Calculated properties

With hybrid DFT (HSE06), we obtain for the O 1s XPS peak of calcium orthostannate (Pbam) a binding energy from the valence band top of 526.13 eV.

With hybrid DFT (HSE06), we obtain for the Ru 3d5/2 XPS peak of pyrochlore Lu2Ru2O7 a binding energy from the valence band top of 279.66 eV.

With hybrid DFT (HSE06), we obtain for the O 1s XPS peak of pyrochlore calcium pyrotantalate a binding energy from the valence band top of 527.64 eV.

With hybrid DFT (HSE06), we obtain for the Zn 2p3/2 XPS peak of zinc indium aluminum oxide (ZnInAlO4) (Cmcm) a binding energy from the valence band top of 1016.78 eV.

With hybrid DFT (HSE06), we obtain for the Sr 3d5/2 XPS peak of brownmillerite Sr2In2O5 (Ima2) a binding energy from the valence band top of 130.45 eV.

Calculations on the O 1s XPS peak of lanthanum yttrium oxide (La3YO6) (R-3) (reference: IrO2, in space group 136) with DFT (r2SCAN) yield a binding energy from the valence band top of 527.23 eV, a binding energy shift of -2.77 eV, an initial state part of the shift of -4.16 eV and a screening part of the shift of 1.39 eV.

Calculations on the Se 3d5/2 XPS peak of arsenic selenide (C2/m) with hybrid DFT (HSE06) yield a binding energy from the valence band top of 52.86 eV.

Calculations on the Ba 3d5/2 XPS peak of brownmillerite barium indate with hybrid DFT (HSE06) yield a binding energy from the valence band top of 773.67 eV.

Calculations on the Al 2p3/2 core level of Sc3AlO6 (R-3) with hybrid DFT (HSE06) yield a binding energy from the valence band top of 70.37 eV.

Calculations on the O 1s XPS peak of powellite (calcium molybdate) with hybrid DFT (HSE06) yield a binding energy from the valence band top of 526.61 eV.

With hybrid DFT (HSE06), we obtain for the O 1s XPS peak of Bi12GeO20 (I23) a binding energy from the valence band top of 526.81 eV.

With DFT (r2SCAN), we obtain for the Zr 3d XPS peak of scheelite zirconium germanate (reference: zirconium, in space group 194) a binding energy from the valence band top of 179.97 eV, a binding energy shift of 1.17 eV, an initial state part of the shift of -0.94 eV and a screening part of the shift of 2.11 eV.

With DFT (r2SCAN), we obtain for the As 3d core level of chalcopyrite InAlAs2 (I-42d) (reference: arsenic, in space group 166) a binding energy from the valence band top of 40.00 eV, a binding energy shift of -1.70 eV, an initial state part of the shift of -2.07 eV and a screening part of the shift of 0.37 eV.

Calculations on the O 1s XPS peak of ordered Hf0.25Zr0.75O2 (I-42m) (reference: IrO2, in space group 136) with DFT (r2SCAN) yield a binding energy from the valence band top of 527.64 eV, a binding energy shift of -2.36 eV, an initial state part of the shift of -3.86 eV and a screening part of the shift of 1.49 eV.

Calculations on the Sb 3d XPS peak of ordered Ga0.875Al0.125Sb (F-43m) (reference: antimony, in space group 166) with DFT (r2SCAN) yield a binding energy from the valence band top of 527.76 eV, a binding energy shift of -0.44 eV, an initial state part of the shift of -0.85 eV and a screening part of the shift of 0.40 eV.

With hybrid DFT (HSE06), we obtain for the O 1s XPS peak of strontium niobium vanadium oxide (SrNb2V2O11) (Cm) a binding energy from the valence band top of 526.46 eV.